Crystal & Symmetry & Theory & Remark & Polycrystalline transverse sound velocity [km/s] & Debye temperature derived from elastic moduli [K] \\
\hline
Nb4Mo2SiGe3 & Amm2 & PET-OMat-S (machine-learned potential) & - & 3.332 & 436.4 \\
ZrTi3Ta2Ge4 & Amm2 & r²SCAN & - & 3.281 & 424.8 \\
ordered Zr4Mo0.5W0.5Ge3 & I-42m & PET-OMat-S (machine-learned potential) & - & 2.730 & 343.1 \\
calcium cobalt nickel germanide (CaCoNiGe2) & I-4m2 & PBEsol & - & 2.885 & 380.7 \\
indium tin oxide (In2SnO5) & Cmcm & PBEsol & - & 2.841 & 392.6 \\
ordered GdNi4Si0.5Ge0.5 & Immm & MACE-MPA-0 (machine-learned potential) & - & 2.775 & 382.8 \\
lanthanum aluminum lead germanide (LaAlPbGe) & P3m1 & SevenNet-0 (machine-learned potential) & - & 0.939 & 105.8 \\
titanium vanadium oxide (TiVO4) & I4_1md & PBEsol & - & 4.740 & 731.2 \\
ordered Ba0.5Sr0.5WO4 & I-4 & r²SCAN & - & 2.186 & 289.9 \\
ordered Cs0.5K0.5PbBr3 & Amm2 & PET-MAD-S 1.6 (machine-learned potential) & - & 1.261 & 126.3 \\
CaTaNbRu3 intermetallic & I4/mmm & SevenNet-l3i5 (machine-learned potential) & - & 2.080 & 268.9 \\
Ca4Zn2N2BiSb & Pm & MACE-MPA-0 (machine-learned potential) & - & 1.978 & 234.3 \\
PdPt3Ni6 intermetallic & Pm & MACE-MPA-0 (machine-learned potential) & - & 2.366 & 336.3 \\
ordered Al0.75Ga0.25O & C2 & r²SCAN & - & 4.148 & 587.6 \\
Mn12W2CrFe intermetallic & Imm2 & MACE-MPA-0 (machine-learned potential) & - & 2.633 & 382.4 \\
TaVMo & Imma & PET-OMAD-S (machine-learned potential) & - & 2.349 & 315.2 \\
Ni4PtPd3Fe4Co4 & C2/m & PET-OMat-S (machine-learned potential) & - & 2.903 & 416.0 \\
In6TeSe3S4 & P1 & PET-OMat-S (machine-learned potential) & - & 2.021 & 226.9 \\
rubidium sodium cadmium selenide (RbNaCdSe2) & Cccm & PBEsol & - & 1.309 & 141.6 \\
SnHgTlKTe4 & I222 & r²SCAN & - & 1.340 & 136.4 \\
ordered Cs0.5K0.5InF3 & R3 & SevenNet-l3i5 (machine-learned potential) & - & 1.561 & 190.0 \\
MgFe2 & P63/mmc & PBEsol & - & 3.580 & 492.6 \\
Ta3VCo2 intermetallic & Fmm2 & MACE-MPA-0 (machine-learned potential) & - & 2.218 & 301.5 \\
Nd2BiSb3O8I2 & I4mm & SevenNet-0 (machine-learned potential) & - & 1.898 & 237.4 \\
Cr2Co5Ni intermetallic & I4/mmm & PET-OMat-S (machine-learned potential) & - & 3.719 & 551.3 \\
ZnCd3Hg4Te8 & Cm & Stillinger-Weber (force field) & - & 1.571 & 163.3 \\
Fe5Pt3PdNi intermetallic & P4mm & PBEsol & - & 2.860 & 405.2 \\
TaWCo3 intermetallic & Cc & EAM (force field) & doubtful: it relaxed to a cell whose proportions differ from the given one's by over 8% & 2.411 & 341.5 \\
Nb6AgHg3 intermetallic & Amm2 & PET-MAD-S 1.6 (machine-learned potential) & - & 1.832 & 231.3 \\
Mg6S5Se & C2/m & PBEsol & - & 4.199 & 529.0 \\
RuZn3Cd3 & C2/m & PET-OMat-S (machine-learned potential) & - & 2.162 & 272.6 \\
Ru5PtAg4Cu4 intermetallic & P-1 & SevenNet-l3i5 (machine-learned potential) & - & 1.874 & 255.7 \\